HSE06 (partly with r2SCAN force constants) + T-matrix and Boltzmann transport gives a tellurium atom occupying an antimony lattice site (Te_Sb) in GaSb-I (charge +1, no free-carrier scattering) (remark: the same calculation in r2SCAN missed its lab check on dopants that give free carriers; the defect's scattering is probably a little low) a threshold defect concentration (lowering the lattice thermal conductivity at 300 K by 10%) of 8.8e+19 cm⁻³.
HSE06 (partly with r2SCAN force constants) + T-matrix and Boltzmann transport predicts that S on C's site in C [Fd-3m] (neutral) (remark: the same calculation in r2SCAN missed its lab check; from a small supercell, whose images affect the defect strongly; the force constants are rough) has a threshold defect concentration (lowering the lattice thermal conductivity at 300 K by 10%) of 8.7e+17 cm⁻³ and a threshold defect concentration (lowering the lattice thermal conductivity at 300 K by 50%) of 1.3e+19 cm⁻³.
HSE06 (partly with r2SCAN force constants) + T-matrix and Boltzmann transport predicts that Sb on Mg's site in MgO [Fm-3m] (charge +1, no free-carrier scattering) (remark: the same calculation in r2SCAN missed its lab check on dopants that give free carriers; the defect's scattering is probably a little low) has a threshold defect concentration (lowering the lattice thermal conductivity at 300 K by 10%) of 1.6e+19 cm⁻³ and a threshold defect concentration (lowering the lattice thermal conductivity at 300 K by 50%) of 2.4e+20 cm⁻³.
r2SCAN + T-matrix and Boltzmann transport predicts that a carbon atom occupying an oxygen lattice site (C_O) in wurtzite ZnO (neutral, 2 unpaired electrons, averaged over directions) (remark: this method missed its lab check; leaves out scattering by the defect's spin or reorientation; the change in the bonds probably reaches beyond the atoms calculated) has a threshold defect concentration (lowering the lattice thermal conductivity at 300 K by 10%) of 2.9e+19 cm⁻³ and a threshold defect concentration (lowering the lattice thermal conductivity at 300 K by 50%) of 3.8e+20 cm⁻³.
HSE06 (partly with r2SCAN force constants) + T-matrix and Boltzmann transport predicts that interstitial P in 4H-SiC [P63mc] (4H polytype, charge +3, no free-carrier scattering, averaged over directions) (remark: the same calculation in r2SCAN missed its lab check on dopants that give free carriers; the defect's scattering is probably a little low; from a small supercell, whose images affect the defect strongly) has a threshold defect concentration (lowering the lattice thermal conductivity at 300 K by 10%) of 7.5e+18 cm⁻³ and a threshold defect concentration (lowering the lattice thermal conductivity at 300 K by 50%) of 1.5e+20 cm⁻³.
HSE06 (partly with r2SCAN force constants) + T-matrix and Boltzmann transport predicts that a fluorine atom occupying a nitrogen lattice site (F_N) in wurtzite GaN [No. 186] (neutral, F relaxed off the site, like an interstitial beside a vacancy, averaged over directions) (remark: the same calculation in r2SCAN missed its lab check; rough, as an atom is too loosely held to be harmonic) has a threshold defect concentration (lowering the lattice thermal conductivity at 300 K by 10%) of 2.2e+18 cm⁻³ and a threshold defect concentration (lowering the lattice thermal conductivity at 300 K by 50%) of 3.8e+19 cm⁻³.
HSE06 (partly with r2SCAN force constants) + T-matrix and Boltzmann transport gives a magnesium atom occupying an indium lattice site (Mg_In) in cubic InP [No. 216] (charge -1, no free-carrier scattering) (remark: the same calculation in r2SCAN missed its lab check on dopants that give free carriers; the defect's scattering is probably a little low; the change in the bonds probably reaches beyond the atoms calculated) a threshold defect concentration (lowering the lattice thermal conductivity at 300 K by 10%) of 6.5e+18 cm⁻³ and a threshold defect concentration (lowering the lattice thermal conductivity at 300 K by 50%) of 9.3e+19 cm⁻³.
r2SCAN + T-matrix and Boltzmann transport predicts that an antimony atom occupying a gallium lattice site (Sb_Ga) in ZnInGaO4 [No. 160] (ordered model, charge +2, no free-carrier scattering, averaged over directions) (remark: this method missed its lab check on dopants that give free carriers; the defect's scattering is probably a little low; the real, disordered material conducts heat much less well) has a threshold defect concentration (lowering the lattice thermal conductivity at 300 K by 10%) of 8e+19 cm⁻³.